According to r2SCAN meta-GGA, Cr_Si at the C-core 90° Shockley partial in the basal plane of SiC (P63mc) (4H polytype, Burgers vector 1/3⟨1-100⟩, line along ⟨11-20⟩, glide plane (0001), core structure: glide set, with the single-period reconstruction, one defect per 12.3 Å of line) (remark: not checked against measurements) has an ε(0/-1) − E_VBM in the bulk of 2.19 eV.